Simulation summary

α-cristobalite SiO2(101) (4.9 single silanols/nm²), ordered monolayer of the silanetriol C11H27NO3Si (O-H* + R-Si(OH)3 → O-Si(OH)2R* + H2O, R = 11-aminoundecyl) by BEEF-vdW on rev-vdW-DF2 geometries (remark: this kind of calculation missed its lab check; the silanes aren't cross-linked) => molecular surface concentration (2.45 or 4.9, whichever has the lower energy per molecule) 2.45 molecules/nm²